Computed values

Crystal	Space group	System	Theory	Result
MgZnO2 (magnesium zinc oxide)	Pmc21	iridium incorporated on the zinc sublattice (IrZn), ordered alloy	DD-RSH-CAM	minimum Ir–O interatomic distance in charge state 0 2.13 Å; Ir dopant offset from the lattice site at q = 0 0.03 Å; minimum Ir–O interatomic distance in charge state -1 1.94 Å; Ir dopant offset from the lattice site at q = -1 0.58 Å
trigonal LiNbO3	-	iridium incorporated on the niobium sublattice (IrNb)	r²SCAN	minimum Ir–O interatomic distance in charge state +4 1.82 Å; Ir dopant offset from the lattice site at q = +4 0.16 Å; minimum Ir–O interatomic distance in charge state +3 1.82 Å; Ir dopant offset from the lattice site at q = +3 0.14 Å; minimum Ir–O interatomic distance in charge state +2 1.85 Å; Ir dopant offset from the lattice site at q = +2 0.12 Å